Computed values

- Ta9W (Cmmm): GGA-PBEsol square-wire resistivity ρ (w = 8 nm, T = 300 K) 17.3 micro-ohm cm
- Mo1 N4 V3 (P-6m2): GGA-PBEsol square-wire resistivity ρ (w = 8 nm, T = 300 K) 13.0 micro-ohm cm
- C3 Cd4 Ti5 (R-3m): GGA-PBEsol square-wire resistivity ρ (w = 8 nm, T = 300 K) 21.1 micro-ohm cm
- As1 S1 Sc2 (R-3m): GGA-PBEsol square-wire resistivity ρ (w = 8 nm, T = 300 K) 36.3 micro-ohm cm
- Ti3CN2 (Immm): GGA-PBEsol square-wire resistivity ρ (w = 8 nm, T = 300 K) 17.3 micro-ohm cm
- MoN (molybdenum mononitride) (P63/mmc): GGA-PBEsol square-wire resistivity ρ (w = 8 nm, T = 300 K) 16.8 micro-ohm cm
- B6 Sc1 Ti2 (P6/mmm): GGA-PBEsol square-wire resistivity ρ (w = 8 nm, T = 300 K) 19.5 micro-ohm cm
- Na1 O6 Pt3 (Cmmm): GGA-PBEsol square-wire resistivity ρ (w = 8 nm, T = 300 K) 15.6 micro-ohm cm
- S3 Sc5 Si2 (C2/m): GGA-PBEsol square-wire resistivity ρ (w = 8 nm, T = 300 K) 38.1 micro-ohm cm
- Rh4Pd6CdSi5 (Pm): GGA-PBEsol square-wire resistivity ρ (w = 8 nm, T = 300 K) 50.1 micro-ohm cm
- Mo1 Si4 Ti1 (F222): GGA-PBEsol square-wire resistivity ρ (w = 8 nm, T = 300 K) 39.0 micro-ohm cm
- C4 Li1 O2 Ti5 (P-3m1): GGA-PBEsol square-wire resistivity ρ (w = 8 nm, T = 300 K) 24.6 micro-ohm cm